CoMnO4 (space group Pmc21) was studied in r2SCAN+U+rVV10 and HSE06, where its highest polar longitudinal frequency equals 724 cm-1.

Within DFT-r2SCAN, Ca6ZrO8 (space group Fm-3m) is found to have a highest polar longitudinal frequency of 597 cm-1.

MgMoO<sub>4</sub>·H<sub>2</sub>O (space group P-1) was studied in DFT-r2SCAN, where its highest polar longitudinal frequency equals 3670 cm-1.

Within r2SCAN and HSE06, Pr<sub>2</sub>CuO<sub>4</sub> (space group Cmce) is found to have a highest polar longitudinal frequency of 731 cm-1.

Within DFT-r2SCAN, LaAuO3 (space group Pbcm) is found to have a highest polar longitudinal frequency of 682 cm-1.

wurtzite-derived MnGeN<sub>2</sub> was studied in r2SCAN and HSE06, where its highest polar longitudinal frequency equals 801 cm-1.

B2CuO16S4 (space group #2) was studied in r2SCAN and HSE06, where its highest polar longitudinal frequency equals 1421 cm-1.

Within r2SCAN+U, BiCoSeO6 (space group P-31c) is found to have a highest polar longitudinal frequency of 716 cm-1.

Within r2SCAN+U and HSE06, orthorhombic CrVO<sub>4</sub> (space group Cmcm) is found to have a highest polar longitudinal frequency of 1017 cm-1.

CaHfTeO<sub>6</sub> (space group P-31c) was studied in DFT-r2SCAN, where its highest polar longitudinal frequency equals 725 cm-1.

Gadox (Gd<sub>2</sub>O<sub>2</sub>S) was studied in r2SCAN and HSE06, where its highest polar longitudinal frequency equals 550 cm-1.

Ni(SeO<sub>3</sub>)<sub>2</sub> (space group P2<sub>1</sub>/c) was studied in r2SCAN+U, where its highest polar longitudinal frequency equals 803 cm-1.

ZnInAlSe<sub>4</sub> (space group I-4) was studied in r2SCAN and r2SCAN+rVV10, where its highest polar longitudinal frequency equals 384 cm-1.

Within r2SCAN and r2SCAN+rVV10, Tl<sub>2</sub>Te<sub>3</sub> (space group C2/c) is found to have a highest polar longitudinal frequency of 122 cm-1.

BiOSe (space group I4/mmm) was studied in DFT-r2SCAN, where its highest polar longitudinal frequency equals 476 cm-1.

YSiF7 (space group P21) was studied in DFT-r2SCAN, where its highest polar longitudinal frequency equals 849 cm-1.